{"formula": "Ga2BP3", "sg": "No. 8", "xc": "mBEEF", "remark": "doubtful: it includes the strain energy of another functional's geometry", "E_form [eV atom⁻¹]": -0.29}